Crystal  Functional  Remark  Result  experiment
interface of GaAs with ZnSe, coherently strained to (110)-oriented Ge  HSE06+SOC  -  VBM of GaAs relative to ZnSe 0.956 eV; theoretical band gap E$_{g}$ of GaAs 1.306 eV; theoretical band gap E$_{g}$ of ZnSe 2.319 eV  the interface of GaAs with ZnSe: valence band offset = 1 eV (GaAs's edge is the higher, approximate value)
MoN in contact with GaSb(001)  r²SCAN with HSE06 band edges  this method failed a lab check: a barrier's change between two contacts on one III–V crystal; this method failed a lab check: a barrier's change between two nitrides or other such compounds on Si or Ge  electron injection barrier 0.39 eV; hole injection barrier 0.15 eV  -
Ba0.5Pb0.5Hf0.25Ti0.75O3/La0.5Bi0.5InO3 on La0.5Bi0.5InO3(001)  a dielectric-dependent hybrid+SOC  this method failed a lab check: barrier for electrons  CBM of La$_{0.5}$Bi$_{0.5}$InO$_{3}$ relative to Ba$_{0.5}$Pb$_{0.5}$Hf$_{0.25}$Ti$_{0.75}$O$_{3}$ 1.218 eV  -
WO$_{3}$(010) with an Ag(111) overlayer  r²SCAN+rVV10  -  interface spacing 1.76 Å  -
4H-SiC with a La$_{0.7}$Zr$_{0.3}$O$_{1.65}$ overlayer  r²SCAN with hybrid band edges  a learned potential made the glass; this method failed a lab check: barrier for electrons  CBM of La$_{0.7}$Zr$_{0.3}$O$_{1.65}$ relative to 4H-SiC 0.298 eV  -
ZnSiAs$_{2}$(100) on top of GaAs(100), coincidence cell 2  r²SCAN+rVV10 with dielectric-dependent hybrid r²SCAN band edges  not checked against measurements  VBM of ZnSiAs$_{2}$ relative to GaAs -0.13 eV; CBM of ZnSiAs$_{2}$ relative to GaAs 0.30 eV  -
Ag(100) grown on Ba$_{4}$Ta$_{2}$O$_{9}$(0001)  r²SCAN+rVV10  this method failed a lab check: work of separation  work of separation W$_{sep}$ 0.28 J/m^2  -
P63/mmc La(0001) on P3121 BaZnO2(10-10)  r²SCAN+rVV10  this method failed a lab check: work of separation  work of separation W$_{sep}$ 2.66 J/m^2  -
Pnma GeSe(001) on P-4m2 AlGaAs2(001) [zincblende (100)]  r²SCAN+rVV10  -  work of separation W$_{sep}$ 0.54 J/m^2; shortest interatomic distance across the interface 2.39 Å; interfacial dipole shift -0.31 eV  -
Nb$_{2}$C(01−11) with an Ir(001) overlayer  r²SCAN+rVV10  -  interface spacing 2.04 Å  -
P21/m Zn3Mo2O9(001) on F-43m ZnSe(111)A  r²SCAN+rVV10 with HSE06 band edges  -  VBM of Zn$_{3}$Mo$_{2}$O$_{9}$ relative to ZnSe -2.14 eV; CBM of Zn$_{3}$Mo$_{2}$O$_{9}$ relative to ZnSe -0.08 eV  -
interface of Sr$_{0.5}$Ca$_{0.5}$ZrO$_{3}$ with BaTiO$_{3}$, coherently strained to (001)-oriented PrScO$_{3}$  a dielectric-dependent hybrid+SOC  this method failed a lab check: barrier for electrons  CBM of BaTiO$_{3}$ relative to Sr$_{0.5}$Ca$_{0.5}$ZrO$_{3}$ -2.013 eV  -
Ga$_{2}$AsP with a Ta$_{0.8}$Zr$_{0.2}$O$_{2.4}$ overlayer  dielectric-dependent PBE0  a learned potential made the glass; this method failed its lab check  theoretical energy gap of the insulator 5.563 eV  -
V$_{5}$Si$_{3}$(101) grown on BaAl$_{2}$O$_{4}$(0001)  r²SCAN+rVV10  -  shortest interatomic distance across the interface 1.97 Å; interfacial dipole shift 0.85 eV  -
single-layer PtSe$_{2}$ in contact with WSi$_{2}$(110)  r²SCAN+rVV10  -  unrelaxed interfacial cleavage energy 1.213 J/m^2; interface distance d 2.581 Å; contact work function 4.266 eV; sheet-induced vacuum level shift 0.624 eV  -
B$_{6}$As(10-11) grown on RbI(100)  r²SCAN+rVV10  -  work of separation W$_{sep}$ 0.49 J/m^2; shortest interatomic distance across the interface 2.27 Å; interfacial dipole shift 1.96 eV  -